Simulation summary

When CuNaC<sub>2</sub> [#123] ([100] axis strained uniaxially by +1%) is calculated with r2SCAN+D4 (remark: doubtful), the mean electronic relative permittivity is 4.587 and the long-wavelength refractive index (mean over directions) is 2.142.

We ran EV93 on TaTl<sub>3</sub>S<sub>4</sub> [#217] and found that its mean electronic relative permittivity is 5.820, its long-wavelength refractive index (mean over directions) is 2.412 and its birefringence (extraordinary less ordinary index) is 0.000.

When SnGe3O8 [Immm] is calculated with GAM, the mean electronic relative permittivity is 4.230 and the long-wavelength refractive index (mean over directions) is 2.057.

When Na<sub>6</sub>OTe<sub>2</sub> [#225] is calculated with PBEsol (remark: doubtful), the mean electronic relative permittivity is 6.368 and the long-wavelength refractive index (mean over directions) is 2.523.